DFT results

According to DFT (LDA), a neutral As-on-Ga antisite (As(Ga)) in GaAl₃PAs₃ (P3m1, No. 156) (32-atom supercell, referenced to the pure elements) (remark: doubtful: it includes the strain energy of another functional's geometry) has a formation energy of 1.86 eV.
According to vdW-DF2, a neutral Al-on-Mg antisite (Al(Mg)) (14-fold site) in Mg₃Sc₄Al (P4/mmm, No. 123) (32-atom supercell, referenced to the pure elements) has a formation energy of -0.95 eV.
At the r2SCAN+SOC level, a neutral vacancy on the P sublattice (V(P)) in Y₄SnPTe₂ (P2/m, No. 10) (32-atom supercell, referenced to the pure elements) (remark: doubtful: it includes the strain energy of another functional's geometry) shows a formation energy of 4.56 eV.
According to hybrid DFT (HSE06), a neutral vacancy on the Ga sublattice (V(Ga)) (site 2 of 2) in BaSrGa₂Al₂ (P4mm, No. 99) (24-atom supercell, referenced to the pure elements) (remark: doubtful: it includes the strain energy of another functional's geometry) has a formation energy of 1.95 eV.
According to SevenNet-0 (machine-learned potential), a neutral vacancy on the F sublattice (V(F)) (1-fold site) in ThTl₂F₆ (P6̄2m, No. 189) (27-atom supercell, referenced to the pure elements) has a formation energy of 4.07 eV.
According to DFT (PBEsol), a neutral Y-on-Al antisite (Y(Al)) in Y₂PtAl (P4/mmm, No. 123) (32-atom supercell, referenced to the pure elements) has a formation energy of 1.63 eV.
According to PET-OMat-S (machine-learned potential), the neutral Pd self-interstitial (Pdᵢ) in SrPd₂InSi (P4/nmm, No. 129) (30-atom supercell, referenced to the pure elements) has a formation energy of 0.75 eV.
According to DFT (r2SCAN), a neutral vacancy on the Al sublattice (V(Al)) (9-fold site) in RhAl₅ (I4/mcm, No. 140) (48-atom host supercell, Al-rich regime) has a formation energy of 1.45 eV.